First-principles data

| crystal | space group | method | remark | result |
|---|---|---|---|---|
| In6Ni | P4/mmm, tetragonal | DFT (r2SCAN) | elastically unstable | density 7.59 g/cm³ |
| FrN2H5 | Pnma, orthorhombic | DFT (r2SCAN) | - | field gradient Vzz (Fr) -13.8 ×10²¹ V/m²; field gradient's asymmetry (Fr) 0.08 |
| GaZnPtSr | R3m, rhombohedral | DFT (r2SCAN) | - | bulk modulus 68 GPa |
| Sn6MgLa | P4/mmm, tetragonal | DFT (r2SCAN) | - | nearest neighbours (Mg–Sn) 3.26 Å; nearest neighbours (Sn–Sn) 3.26 Å; nearest neighbours (La–Sn) 3.34 Å |